Calculated properties

crystal  case  method  remark  result
(001) silicon with HfO₂ over an interlayer of SiO₂  added O atom (bonded to 2 Si at 1.61 Å with an angle of 166°; 6.5 Å into the Si from the Si/SiO2 interface at the channel's upper face) at interstitial O (charge 0; 6.5 Å into the Si from the Si/SiO2 interface at the channel's upper face) in a stack  r2SCAN ΔSCF on HSE06 geometries  atoms' shifts narrowly missed their lab check; one small model of the interface; includes this model's interface dipole  O 1s BE shift vs. the mean BE inside defect-free a-SiO₂ on the channel's top surface -1.58 eV
o-phase Hf₀.₅Zr₀.₅O₂(100) on an amorphous SiO₂ layer  O atom (bonded to 1 Si at 1.61 Å, 1 Zr at 2.16 Å and 1 Hf at 2.60 Å; 3.0 Å from the defect's centre; 0.3 Å into the amorphous SiO2 from the interface) at an O vacancy with added Cl (charge -1; 0.6 Å into the orthorhombic Hf0.5Zr0.5O2 from the interface) in a stack  PBEsol ΔSCF on HSE06 geometries  atoms' shifts narrowly missed their lab check; one small model of the interface; the alloy is an ordered stand-in; includes this model's interface dipole  O 1s CLS referenced to the mean line inside the orthorhombic Hf₀.₅Zr₀.₅O₂ without the defect 0.18 eV; initial-state contribution to the O 1s core-level shift, referenced to the mean line in defect-free orthorhombic Hf₀.₅Zr₀.₅O₂ -0.43 eV; final-state binding-energy shift ΔE_final of O 1s w.r.t. the interior average of defect-free o-phase Hf₀.₅Zr₀.₅O₂ 0.61 eV
hydroxyl-covered hexagonal La₂O₃(0001) bearing 10.0 OH groups per square nanometer  surface O atom (bonded to 2 La, and to Ta of the adsorbate; level with the adsorbate-free surface's top heavy atom) beside the adsorbed product of the step O-H* + O-Ta(NMe2)4* → (O)2Ta(NMe2)3* + HNMe2 (earlier: Ta(NMe2)5 binds at O-H and loses NMe2 as HNMe2), coverage 0.83 per nm²  HSE06 ΔSCF on r2SCAN+rVV10 geometries  its lab check passed, but had no case like this; one of several forms of this termination; the surface is metastable, as it has a lower form; the substrate's O line converged slowly; the product may have lower forms; a little less sure, as it converged slowly  E_B(O 1s) − E_B(substrate O 1s) 0.66 eV
monoclinic HfO2(001) on amorphous SiO2  O atom (bonded to 2 Si at 1.63 to 1.98 Å and 1 Hf at 2.16 Å; 2.5 Å from the defect's centre; 0.7 Å into the amorphous SiO2 from the interface) at interstitial H (charge -1; 3.1 Å into the amorphous SiO2 from the interface) in a stack  HSE06 ΔSCF  atoms' shifts narrowly missed their lab check; one small model of the interface; includes this model's interface dipole  O 1s binding energy shift with respect to the average peak position within the monoclinic HfO₂ without the defect 0.67 eV
bilayer of a-ZrO₂ on top of a-Al₂O₃  O atom (bonded to 4 Zr at 2.08 to 2.36 Å; 2.3 Å from the defect's centre; 5.9 Å into the amorphous ZrO2 from the interface) at an O vacancy (charge 0; 5.6 Å into the amorphous ZrO2 from the interface) in a stack  HSE06 ΔSCF  atoms' shifts narrowly missed their lab check; one small model of the interface  core-level shift (CLS) of O 1s from its mean binding energy inside the pristine (defect-free) amorphous ZrO₂ 0.51 eV
amorphous Al2O3 on amorphous SiO2  O atom (bonded to 1 Si at 1.63 Å and 2 Al at 1.84 to 2.15 Å; 2.7 Å from the defect's centre; 0.3 Å into the amorphous SiO2 from the interface) at an O vacancy with added 2 H (charge 0; 1.3 Å into the amorphous Al2O3 from the interface) in a stack  HSE06 ΔSCF  atoms' shifts narrowly missed their lab check; one small model of the interface; includes this model's interface dipole  core-level shift (CLS) of O 1s from its mean binding energy inside the pristine (defect-free) amorphous Al₂O₃ 0.02 eV
α-cristobalite SiO₂ (101) with silanol number α_OH = 4.9 nm⁻² (single silanols)  O atom (in Cl2HO3Si; bonded to 2 O) of the adsorbed product of the step O-SiHCl2* + O3 → O-SiCl2(OOOH)* (earlier: SiHCl3 binds at O-H and loses Cl as HCl), coverage 0.61 per nm²  r2SCAN ΔSCF on r2SCAN+rVV10 geometries  not checked against measurements; the product may have lower forms; less sure, as electrons probably drifted into a level that the hole pulls down  ΔBE(O 1s) relative to the O atom bonded to 2 O atoms in O₃(g) -6.17 eV; core-hole screening contribution to the O 1s shift relative to O bonded to 2 O in the gas-phase O₃ molecule -1.97 eV
amorphous In-Ga-O with In:Ga = 2:1  O atom (neighbours Ga at 1.98 Å (which has 4 O), Ga at 2.16 Å (6 O), In at 2.19 Å (6 O), In at 2.24 Å (5 O); 2.29 Å from the defect) at an O vacancy holding one H (charge +1; as H on metal; the missing O was bonded to 1 In and 2 Ga; nearest metals Ga at 1.8 Å, Ga at 2.0 Å, In at 2.6 Å, In at 3.3 Å and In at 3.3 Å)  r2SCAN ΔSCF  not checked against measurements; a learned potential made the glass; without the cell's charged background, about 0.2 eV higher per unit of positive charge  XPS chemical shift ΔE_b of the O 1s level relative to its mean in the defect-free film 0.45 eV